First-principles data

formula, case, method, remark, thermochemical threshold energy at 0 K [eV]
gas-phase dissociative electron attachment e⁻ + InMeBr2 → InBr2 + CH3⁻, -, PBE0-D3(BJ)//ωB97X-D3(BJ), not checked against measurements, 2.57
the gas-phase dissociative ionization e⁻ + dmp → (CH3)2NCH2CH2CH⁺ (rearranged) + H + 2 e⁻, parent molecule: 3-dimethylaminopropyl radical, B2GP-PLYP-D3(BJ)//ωB97X-D3(BJ), not checked against measurements, 9.00
H-loss channel forming AsH(NCO)⁻ in DEA to gaseous AsH2(NCO), -, r2SCAN-D4//ωB97X-D3(BJ), not checked against measurements, 1.30
gas-phase ion-pair formation e⁻ + Mo(iPrCp)2 → Mo(iPrCp)⁺ (rearranged) + iPrCp⁻ + e⁻, -, B2GP-PLYP-D3(BJ)//ωB97X-D3(BJ), not checked against measurements, 9.39
the gas-phase dissociative electron attachment e⁻ + CrOBr → CrO⁻ + Br, -, ωB97M-V//ωB97X-D3(BJ), not checked against measurements; a ground state's spin is unsure, 2.48
gas-phase ion-pair dissociation e⁻ + SbHF → SbH⁺ + F⁻ + e⁻, -, ωB97M-V//ωB97X-D3(BJ), not checked against measurements, 9.45
dissociative ionization of gaseous SiCl(OH)2 by electron impact to give SiCl(OH) + OH⁺ + 2 e⁻, -, CCSD(T)//ωB97X-D3(BJ), not checked against measurements, 16.35
gas-phase dissociative electron attachment e⁻ + i-C3F7OCH3 → CH3OCFCF3⁻ + CF3, parent molecule: heptafluoroisopropyl methyl ether, PBE0-D3(BJ)//ωB97X-D3(BJ), not checked against measurements, 2.23